We ran r²SCAN+rVV10+SOC on the (100) surface of Zr2IrPtSi2 in Pmn21 (7.8 Å film) and found that its calculated E_gap is 0.00 eV.